Computed values

Q: What does RPBE//rev-vdW-DF2 give for the reaction Ti(CH3)Cp2* → TiCp2* + CH3* on Si-terminated C54-TiSi2(111) (remark: this method puts whole depositions too far uphill)?
A: The reaction energy relative to isolated adsorbed species, without coadsorbate interactions is -0.30 eV.

Q: What does rev-vdW-DF2 give for the reaction CHCHCHCHCC* + O* → CHCCHCHCC* + OH* on Mo(110) (remark: not checked against measurements)?
A: The reaction energy relative to isolated adsorbed species, without coadsorbate interactions is 0.23 eV.